First-principles data

PET-OMat-S (machine-learned potential) predicts that the (112̄0) facet of ZnSiN₂ (space group No. 160) (6.2 Å thick) has a surface energy of 1.07 J/m².
PET-OMAD-S (machine-learned potential) gives the (100) surface of Ga6P3Sb2As (space group C2) (6.1 Å film) a surface energy of 0.62 J/m².
LDA predicts that the (010) facet of ordered Mg₀.₅Zn₀.₅O (space group No. 8) (4.9 Å thick) has a surface energy of 1.48 J/m².
PBEsol predicts that the (11-20) surface of GaBSb2 (space group P3m1) (4.0 Å film) has a surface energy of 0.45 J/m².
PBE gives the (110) facet of IrPt₃ (space group No. 123) (4.0 Å thick) a surface energy of 2.02 J/m².
MACE-MPA-0 (machine-learned potential) predicts that the (112̄0) facet of AuAg₃ (space group No. 166) (5.8 Å thick) has a surface energy of 0.83 J/m².
PBE predicts that the (100) facet of CoNi₂Si₆ (space group No. 139) (3.8 Å thick) (remark: doubtful: it includes the strain energy of another functional's geometry) has a surface energy of 1.39 J/m².
MACE-MPA-0 (machine-learned potential) predicts that the (100) facet of ordered Ge₀.₅Si₀.₅O₂ (space group No. 65) (6.1 Å thick) has a surface energy of 0.93 J/m².
PBEsol predicts that the (112̄0) facet of Ga₂NAs (space group No. 156) (3.6 Å thick) has a surface energy of 0.15 J/m².
r2SCAN+D4 predicts that the (11-20) surface of wurtzite BeO (space group P63mc) (10.8 Å film) (remark: doubtful: it includes the strain energy of another functional's geometry) has a surface energy of 1.73 J/m².
MACE-MPA-0 (machine-learned potential) gives the (110) facet of B2 ScRh (13.5 Å thick) a surface energy of 1.51 J/m².
PET-OMat-S+D3(BJ) (machine-learned potential) predicts that the (101̄0) facet of Al₆SbAs₅ (space group No. 157) (12.2 Å thick) has a surface energy of 0.86 J/m².
r2SCAN+D3(BJ) predicts that the (100) facet of GaSb (space group No. 119) (10.9 Å thick) (remark: doubtful: it includes the strain energy of another functional's geometry) has a surface energy of 0.54 J/m².
MACE-MPA-0+D3(BJ) (machine-learned potential) gives the (112̄0) facet of ferroelectric LiTaO₃ (10.3 Å thick) a surface energy of 1.54 J/m².
PET-MAD-S 1.6 (machine-learned potential) predicts that the (112̄0) facet of HfTa (space group No. 166) (7.6 Å thick) has a surface energy of 2.19 J/m².
PET-OMat-S (machine-learned potential) gives the (101̄0) facet of Nb₂C (space group No. 164) (5.4 Å thick) a surface energy of 2.68 J/m².